Simulation summary

At the r2SCAN level, Nb2SnC MAX phase (#194) shows a plasma frequency of 5.42 eV, a rms Fermi velocity of 6.66 ×10⁵ m/s, a resistivity times mean free path of 11.8 ×10⁻¹⁶ Ω m², a lowest plasma frequency of 3.82 eV, a highest plasma frequency of 6.06 eV and a resistivity times mean free path along best axis of 9.71 ×10⁻¹⁶ Ω m².
According to r2SCAN, SrLaMgNbO6 (#82) has a distance to the next valence band of 0.00 eV.
According to r2SCAN, the calcium silver phosphide Ca2AgP (#11) has an electron mass (at 2° from the normal to the ab plane) of 0.13 m_e, an electron mass (along b) of 1.0 m_e and an electron mass (at 2° from a) of 1.0 m_e.
According to r2SCAN, intermetallic La6ScIn2 (#12) has a volume of 33 Å³ per atom.